First-principles data

Calculations on the reaction [C4H12NSi]* + Mo(CO)6 → [C4H12NSi]Mo(CO)5* + CO at a full inhibitor layer of bis(dimethylamino)dimethylsilane (bound by SiMe2(NMe2)2 + H* → SiC4H12N* + C2H7N; 2.1 per nm²) on amorphous SiO2 with 4.1 OH/nm² (1.45 nm² cell, gas at 10 Pa) with transition-state theory on optB88-vdW//r2SCAN+rVV10 (remark: not checked against measurements; one patch of a glass that a learned potential made; the slab has a lower form; with estimated vibrations) yield a log10 of the rate constant of the reaction from the adsorbed state in s⁻¹ (250 °C) of -3.6.